Simulation summary

C substituting for Si at the coincidence interface of C54 TiSi2(001) with Si-terminated 3C-SiC(111), most stable site, one solute atom per 0.59 nm², matched at 3:7 surface cells, rotated by 10.7°, SiC strained by 1.6% and 1%, with a the shortest axis and c the longest
functional: r²SCAN
remark: an idealized interface, with no sites tried inside the SiC
solute-to-nearest-Si distance for the C solute: 1.88 Å
solute-to-nearest-Ti distance for the C solute: 2.09 Å
Bader charge of the C solute: -2.42 e
Hirshfeld-partitioned magnetic moment of solute C: 0.00 μB
site volume of the C solute from Voronoi tessellation: 11.2 Å^3

C sitting interstitially at the (101) twin boundary in TiSi2 (C54 structure), most stable site, one solute atom per 0.80 nm², with a the shortest axis and c the longest
functional: r²SCAN
solute-to-nearest-Si distance for the C solute: 1.85 Å
solute-to-nearest-Ti distance for the C solute: 2.07 Å
Bader charge of the C solute: -2.78 e
site volume of the C solute from Voronoi tessellation: 8.2 Å^3